Calculations on TaPtSe₄ (space group #10) (constrained to the TiPtSe₄ lattice) with GGA-PBEsol yield a mean density of states in a window of roughly ±0.2 eV centred on EF of 0.581 states/eV per atom.
With rSCAN, we obtain for Mn₃Pt₃Ni₂ (space group #99) (remark: not the ground state) a net magnetic moment μ of 1.8 μB/atom.
With vdW-DF-cx, we obtain for NiCuZn₂ (space group #47) (biaxially strained by +1.2% in the (010) plane) (remark: without LO-TO splitting) a highest-frequency Γ mode without LO–TO splitting of 260 1/cm.
With r²SCAN, we obtain for TaP (space group #187) a mean atomic volume of 16 Å3/atom.
Calculations on RuNbO4 (space group Cmmm) (+1.6% biaxial strain in the (100) plane) with GGA-PBE yield a mean density of states in a window of roughly ±0.2 eV centred on EF of 0.645 states/eV per atom, a spin polarization around the Fermi energy of -51.49 %, a highest spin magnetic moment among all atomic sites of 0.634 μB, a strain energy per atom of 8.441 meV atom⁻¹ and a mean biaxial stress (tension positive) of 6.746 GPa.
Calculations on ZrTaSi₂ (space group #47) with GGA-PBE yield a mean density of states in a window of roughly ±0.2 eV centred on EF of 0.526 states/eV per atom and a mean Fermi speed of 5.706 10⁵ m/s.
With SevenNet-l3i5 (machine-learned potential), we obtain for CuAl₂O₂S₂ (space group #74) a mean atomic volume of 13 Å3/atom.
Calculations on Ta₃NbC₄ (space group #166) (biaxially strained by +3% in the (0001) plane) with LDA yield a mean atomic volume of 11 Å3/atom.
Calculations on Si3As4 (space group P63/m) with PET-OMat-S (machine-learned potential) yield a mean atomic volume of 26 Å3/atom.
With HSE06@PBE, we obtain for In₂BSbAs₂ (space group #44) (biaxially strained by -1.5% in the (001) plane) (remark: doubtful: the k-points may have missed a band edge, or a crossing of bands) a calculated VBM–CBM gap of 0.8 eV.
Calculations on PtNiGa₂ (space group #123) with GGA-PBEsol yield a mean density of states in a window of roughly ±0.2 eV centred on EF of 0.456 states/eV per atom, a mean Fermi speed of 6.430 10⁵ m/s, a C11 of 178.0 GPa, a C12 of 183.1 GPa, a C13 of 181.1 GPa and a C33 of 203.7 GPa.
In experiments on YScO3 (perovskite, Pnma), the density is 4.931 g/cm³ (from unit-cell volume). With GGA-PBE, we obtain for YScO₃ (space group #194) a lattice parameter along the a axis of 3.582 Å, a cell length c of 12.39 Å, a ρ_calc of 4.388 g/cm^3 and an average distance from each atom to its closest neighbor of 2.119 Å.